Simulation summary

- hematite (Fe2O3): vdW-DF2 formation energy per atom -1.57 eV/atom [observed: formation enthalpy -824.2 kJ/mol, or -1.708 eV/atom (α, 298 K)]